PBE+D3(BJ) run on CdHgSeTe [P3m1] finished: atomic volume = 32.2 Å³/atom